Calculations on tetragonal ordered BaAu2Sn0.5Ge1.5 (P-4m2) with r²SCAN yield an absorptive part of the interband relative permittivity at 3 eV of 11 and an absorptive part of the interband relative permittivity at 5 eV of 7.0.
Calculations on monoclinic Ba(OH)2 (barium dihydroxide) (P21/c) with r²SCAN yield a barium 5p occupation number per atom of 5.9, an occupied Ba 5p band centre relative to the VBM of -10.05 eV, an oxygen 2p occupation number per atom of 5.2, an occupied O 2p band centre relative to the VBM of -1.54 eV, a hydrogen 1s occupation number per atom of 0.3 and an occupied H 1s band centre relative to the VBM of -4.35 eV.
Calculations on orthorhombic MoCa2O4 (Pbca) with HSE06 yield a calculated energy band gap of 1.77 eV.
Calculations on Cs3Tl(SeO3)2 (P-3m1) with r²SCAN yield an energy above hull (E_hull) of 3 meV/atom, an E_coh of 3.61 eV/atom, a ρ of 4.96 g/cm³ and a formation energy E_f calculated with spin–orbit coupling (SOC) of -1.403 eV/atom.